Computed values

We ran HSE06 on RbCuCl4 [P21/c] and found that its calculated Eg^dir is 1.97 eV and its calculated band-gap energy (incl. SOC) is 1.90 eV.

When LaN [F-43m] is calculated with r2SCAN, the calculated Eg^dir is 2.51 eV.

When C9H8N4 [P42/n] is calculated with r2SCAN+rVV10, the calculated Eg^dir is 6.16 eV.

We ran HSE06 on BiTiSbO6 [P312] and found that its calculated Eg^dir is 3.13 eV, its calculated band-gap energy (incl. SOC) is 2.91 eV and its calculated lowest direct energy gap with spin–orbit effects is 2.92 eV.

We ran HSE06 on Cs2LiIn3F12 [#166] and found that its calculated Eg^dir is 6.59 eV and its calculated band-gap energy (incl. SOC) is 6.55 eV.

We ran r2SCAN+rVV10 on AgFe2GaTe4 [#121] and found that its calculated Eg^dir is 0.52 eV and its calculated band-gap energy (incl. SOC) is 0.30 eV.

When triplite lithium copper fluorosulfate is calculated with r2SCAN+U, the calculated Eg^dir is 2.64 eV.

When PaOIBr [#160] is calculated with HSE06, the calculated Eg^dir is 2.05 eV.

We ran HSE06 on Ba3ZnPu2O9 [#164] and found that its calculated Eg^dir is 2.96 eV.

When CaZr(AsO4)2 [#12] is calculated with HSE06, the calculated Eg^dir is 5.01 eV and the calculated band-gap energy (incl. SOC) is 4.95 eV.

We ran HSE06 on NiAlAtO6 [#102] and found that its calculated Eg^dir is 1.07 eV and its calculated band-gap energy (incl. SOC) is 1.07 eV.

We ran r2SCAN on TlIn2IO8 [#65] and found that its calculated Eg^dir is 0.77 eV and its calculated band-gap energy (incl. SOC) is 0.74 eV.

When KAg2VBr6 [P1] is calculated with HSE06, the calculated Eg^dir is 1.78 eV.

We ran HSE06 on Li2Ba4Cd3P6 [#63] and found that its calculated Eg^dir is 1.13 eV and its calculated band-gap energy (incl. SOC) is 1.08 eV.

When BaLa3Mn4O10 [#9] is calculated with r2SCAN+U, the calculated Eg^dir is 0.90 eV.

We ran HSE06 on BaLaAsO [#26] and found that its calculated Eg^dir is 1.02 eV and its calculated band-gap energy (incl. SOC) is 1.01 eV.

We ran r2SCAN+rVV10 on La3AgGeTe7 [#173] and found that its calculated Eg^dir is 0.83 eV and its calculated band-gap energy (incl. SOC) is 0.48 eV.

We ran HSE06 on C11H7Cl3N2O [#2] and found that its calculated Eg^dir is 4.47 eV and its calculated band-gap energy (incl. SOC) is 4.31 eV.

When Hg3(SO4)2(OH)2·H2O [C2/c] is calculated with r2SCAN+rVV10, the calculated Eg^dir is 2.43 eV and the calculated band-gap energy (incl. SOC) is 2.29 eV.

When NaTlS2 [#166] is calculated with HSE06, the calculated Eg^dir is 1.72 eV, the calculated band-gap energy (incl. SOC) is 1.53 eV and the calculated lowest direct energy gap with spin–orbit effects is 1.72 eV.

When Cs2CuBrCl6 [#139] is calculated with HSE06, the calculated Eg^dir is 1.37 eV and the calculated band-gap energy (incl. SOC) is 1.29 eV.

When Ge2VBr6 [#12] is calculated with HSE06, the calculated Eg^dir is 2.63 eV.

We ran HSE06 on CsAg2Cl3 [#71] and found that its calculated Eg^dir is 3.72 eV and its calculated band-gap energy (incl. SOC) is 3.02 eV.

We ran GW (G0W0 from HSE06) on Ti3RuO8 [#71] and found that its calculated Eg^dir is 1.87 eV, its QP weight at the VBM is 0.75 and its QP renormalization factor Z_CBM is 0.76.